Computed values

formula; system; method; E_strain [meV atom⁻¹]; σ_shear [GPa]
cubic AlP; sheared by +1.2% between the [110] and [001] axes; PBEsol+D3(BJ); 0.542; 0.722